Computed values

Within PBEsol, MgHg2STe2 (P3m1) is found to have a volumetric mass density of 6.465 g cm⁻³, a mean nearest-neighbour (NN) spacing of 2.675 Å, a cell parameter a of 4.424 Å, a unit-cell edge length c of 10.80 Å and a mean distance d_avg of the 4 nearest atoms from the Mg site of 2.649 Å.

Nb4Cu3Rh (Pmmm) was studied in r²SCAN, where its volumetric mass density equals 9.227 g cm⁻³, its mean nearest-neighbour (NN) spacing equals 2.748 Å, its cell parameter a equals 3.874 Å, its unit cell dimension b equals 3.948 Å, its unit-cell edge length c equals 7.826 Å and its mean distance d_avg of the 12 nearest atoms from the Cu site equals 2.764 Å.

Within HSE06, Pb6SiSe8 (F-43m) is found to have a volumetric mass density of 5.266 g cm⁻³, a mean nearest-neighbour (NN) spacing of 2.594 Å, a cell parameter a of 13.39 Å and an average first-shell bond length around the Se site of 2.635 Å.

Within PBEsol, ErAuAg (I4mm) is found to have a volumetric mass density of 12.88 g cm⁻³, a mean nearest-neighbour (NN) spacing of 2.957 Å, a cell parameter a of 3.668 Å, a unit-cell edge length c of 9.049 Å and a mean distance d_avg of the 10 nearest atoms from the Er site of 3.008 Å.

Within PBEsol, cubic perovskite PbVO3 is found to have a volumetric mass density of 8.872 g cm⁻³, a mean nearest-neighbour (NN) spacing of 2.087 Å, a cell parameter a of 3.855 Å and a mean distance d_avg of the 12 nearest atoms from the Pb site of 2.726 Å.

Within r²SCAN, TaW2Ti4Cr2 (C2/m) is found to have a volumetric mass density of 10.09 g cm⁻³, a mean nearest-neighbour (NN) spacing of 2.576 Å, a cell parameter a of 12.80 Å, a unit cell dimension b of 4.474 Å, a unit-cell edge length c of 5.264 Å and an interaxial angle β in the conventional cell of 112.9 °.

Within PBEsol, Cr4Fe3Ni (P-4m2) is found to have a volumetric mass density of 8.504 g cm⁻³, a mean nearest-neighbour (NN) spacing of 2.457 Å, a cell parameter a of 3.493 Å, a unit-cell edge length c of 6.951 Å and a mean distance d_avg of the 12 nearest atoms from the Cr site of 2.466 Å.

Within r²SCAN, V6WMn (Cmmm) is found to have a volumetric mass density of 8.556 g cm⁻³, a mean nearest-neighbour (NN) spacing of 2.549 Å, a cell parameter a of 5.948 Å, a unit cell dimension b of 11.95 Å, a unit-cell edge length c of 2.974 Å and a mean distance d_avg of the 8 nearest atoms from the W site of 2.601 Å.